First-principles data

SevenNet-0 (machine-learned potential) run on Rb3LuCl6 (R-3, no. 148) finished: cell volume per atom = 35.4 Å3/atom
DFT (PBEsol) run on Mg2Hg4TeSe5 (Cm, no. 8) finished: cell volume per atom = 28.9 Å3/atom
SCAN run on TaAu3 (P-6m2, no. 187) finished: cell volume per atom = 17.2 Å3/atom
PET-OMAD-S (machine-learned potential) run on CsBaAs (P4/nmm, no. 129) finished: cell volume per atom = 44.0 Å3/atom